Calculations on H2 adsorbed on a full inhibitor layer of bis(dimethylamino)dimethylsilane (bound by SiMe2(NMe2)2 + H* → SiC4H12N* + C2H7N; 2.0 per nm²) on β-Si₃N₄(0001) with 6.0 OH/nm² and 6.0 NH/nm² (1.50 nm² cell, gas at 10 Pa) with transition-state theory on optB88-vdW//r2SCAN+rVV10 (remark: r2SCAN+rVV10 missed its lab check on layers' densities and losses; the slab has a lower form) yield a log10(θ) at adsorption-desorption equilibrium for the intact molecule, 250 °C, reactions ignored of -6.0.